Calculated properties

Task: estimate the GGA-PBEsol result for neutral Ta on the Co site (site 1 of 4) in Co12MoNb2Ta (space group I4mm) (32-atom cell, from the pure elements).
Answer: E_form 1.24 eV

Task: estimate the TASK result for a neutral Se-on-Cl antisite in SbSeCl (space group P21/m) (24-atom cell).
Answer: computed widest gap in the density of states around EF 1.615 eV and computed highest occupied to lowest unoccupied eigenvalue gap 0.000 eV